{"formula": "pyrochlore gadolinium stannate", "xc": "HSE06, on the structure from r2SCAN", "electronic part of the relative permittivity (εel)": 3.93}
{"formula": "Mg2CdZn2Te5", "sg": "No. 119", "xc": "r2SCAN+rVV10, harmonic", "softest optical mode frequency at the Γ point (r2SCAN, negative for an unstable mode) [cm-1]": 33, "r2SCAN maximum zone-center phonon frequency without the nonanalytic correction [cm-1]": 300, "lowest r2SCAN vibrational frequency among modes that double the unit cell (negative for an imaginary mode) [cm-1]": 19, "ω_max (r2SCAN) [cm-1]": 302, "r²SCAN mean phonon frequency [cm-1]": 135, "r2SCAN first phonon gap ω_top/ω_bottom (no gap = 1)": 1.05}
{"formula": "Ba2Ag2Te3", "sg": "No. 12", "xc": "r2SCAN+rVV10", "density [g/cc]": 6.27, "decomposition energy (negative if stable) [meV/atom]": 32, "cohesive energy of the solid [eV/atom]": 3.84}
{"formula": "ordered Cd0.75Zn0.25S (102) surface", "sg": "No. 121", "xc": "r2SCAN+rVV10", "surface energy σ [J m-2]": 0.60}
{"formula": "Mn3Sn2Ge (10-10) surface", "sg": "No. 191", "xc": "r²SCAN", "surface energy σ [J m-2]": 1.02}
{"formula": "TaZnAl", "sg": "No. 63", "xc": "r2SCAN, intrinsic part, bands filled at 300 K", "σSH (r2SCAN, spin ∥ spin current) [ħ/e S/cm]": 33, "σSH (r2SCAN) [ħ/e S/cm]": -739}
{"formula": "TiV2O4", "sg": "No. 227", "case": "start: r²SCAN", "xc": "DFT (r2SCAN)", "Eg (r2SCAN starting point of G0W0) [eV]": 0.82}
{"formula": "HfZr2 (20-21) surface", "sg": "No. 191", "xc": "r²SCAN", "WF [eV]": 3.19}
{"formula": "NaTa3O8", "sg": "P21/c", "case": "temperature: 300", "xc": "Boltzmann equation in the hybrid HSE06", "average lattice thermal conductivity at 300 K from the Boltzmann transport equation (HSE06) [W m⁻¹ K⁻¹]": 3.38, "smallest eigenvalue of κ_lat (HSE06, phonon BTE, T = 300 K) [W m⁻¹ K⁻¹]": 2.42, "lattice thermal conductivity anisotropy ratio κ_max/κ_min at 300 K (BTE, HSE06)": 1.93, "mean frequency-normalised phonon linewidth at 300 K from HSE06 Boltzmann transport [%]": 2.00, "κC/(κP + κC) at 300 K (phonon BTE, HSE06) [%]": 15.76}
{"formula": "KBaGdMo3O12", "sg": "No. 9", "xc": "r2SCAN+U", "maximum longitudinal piezoelectric stress coefficient [C m⁻²]": 0.18, "largest d33 over all crystal orientations [pC/N]": 2.4, "largest shear component of the piezoelectric tensor dij [pC/N]": 3.9, "hydrostatic piezoelectric charge coefficient [pC/N]": 2.0, "largest transverse piezoelectric stress coefficient e31,f of a film clamped in plane [C m⁻²]": 0.13}
{"formula": "PbBiO2Br (lead bismuth oxybromide)", "sg": "No. 107", "xc": "HSE06+D3", "formation enthalpy [eV/atom]": -1.22}
{"formula": "BaTi2O5 (barium dititanate)", "sg": "No. 5", "xc": "r2SCAN, on the structure from r2SCAN+rVV10", "ε∞ (r2SCAN)": 4.93}
{"formula": "MnV2O5", "sg": "Cmcm", "xc": "Boltzmann equation in r2SCAN", "proportion of the phonon thermal conductivity due to interband tunnelling at 300 K in r2SCAN [%]": 5.54, "r2SCAN average phonon linewidth-to-frequency ratio at 300 K [%]": 2.5}
{"formula": "Li2Sn2S3", "sg": "No. 12", "xc": "r²SCAN", "elastic shear modulus [GPa]": 20, "Young modulus [GPa]": 48}
{"formula": "ordered CdTe0.75S0.25", "sg": "No. 31", "xc": "r2SCAN+rVV10", "net spin moment [Bohr magnetons per atom]": 0.00}
{"formula": "NdCu3Ni4O12", "sg": "Im-3", "xc": "r2SCAN, with independent particles", "248 nm k value of the film": 1.36, "film refractive index at 248 nm": 1.31}
{"formula": "Ag2InGaS4 (121) surface", "sg": "No. 82", "xc": "r²SCAN", "surface energy σ [J m-2]": 0.56}
{"formula": "TlPt2Se3", "sg": "P-3m1", "xc": "Boltzmann equation in r2SCAN", "proportion of κL due to wave-like phonon tunnelling at 300 K (Boltzmann equation, r2SCAN) [%]": 4.44, "ratio of largest to smallest principal lattice thermal conductivity at 300 K from the phonon Boltzmann equation at the r²SCAN level": 9.54, "smallest principal value of the lattice thermal conductivity tensor at 300 K from the Boltzmann transport equation with r²SCAN [W m⁻¹ K⁻¹]": 0.41, "r2SCAN average phonon linewidth-to-frequency ratio at 300 K [%]": 1.3, "isotropic average of the lattice thermal conductivity at 300 K at the r2SCAN level [W m⁻¹ K⁻¹]": 2.76}
{"formula": "Gd2W4O15", "sg": "No. 14", "xc": "r2SCAN+U+rVV10", "remark": "without LO-TO splitting", "ω_max(Γ) [cm-1]": 1011}
{"formula": "Ba8Rh2H (001) surface", "sg": "No. 12", "xc": "r2SCAN+rVV10", "WF [eV]": 2.51}
{"formula": "BaPd2Sn", "sg": "No. 59", "xc": "r²SCAN", "width of the photon-energy range with indefinite permittivity [eV]": 1.37, "C*ab": 17, "L*": 77.9, "color coordinate a*": 1, "colour coordinate b*": 17, "minimum plasma energy over polarizations [eV]": 0.84}
{"formula": "ScZr3N4", "sg": "No. 221", "xc": "isotropic Eliashberg theory in r2SCAN", "Tc (iso. Eliashberg, r2SCAN, incl. any SOC correction) [K]": 5.6}
{"formula": "NaMgSb", "sg": "No. 129", "xc": "G0W0 with the Wannier-Mott model (from r2SCAN)", "remark": "estimated for the indirect exciton, with the direct one at 2.19 eV, and with the binding by the Wannier-Mott model", "computed optical band gap (G0W0-BSE) [eV]": 2.09}
{"formula": "Dy3BiO3", "sg": "C2/m", "xc": "HSE", "remark": "4f levels left out", "computed E_gap [eV]": 0.69}